First-principles data

Q: What does r²SCAN+D3(BJ) give for InBiTeSe (R3m) (1 + 1 superlattice)?
A: The heat of formation is -0.36 eV atom⁻¹.

Task: estimate the DFT-r2SCAN result for dititanium carbide (Ti2C) (P-3m1).
Answer: unit-cell edge length a 3.059 angstrom, unit-cell edge length c 4.915 angstrom, theoretical density 4.491 g cm⁻³, avg. NN distance rNN 2.113 angstrom and average distance from Ti to its 3 nearest neighbors 2.113 angstrom

Q: What does rev-vdW-DF2 give for Ge2Po2TeS (P-1) (2:2 superlattice)?
A: The heat of formation is -0.05 eV atom⁻¹.

Q: What does LAK give for LaSO (Cmce) (remark: doubtful: it includes the strain energy of another functional's geometry)?
A: The heat of formation is -3.00 eV atom⁻¹.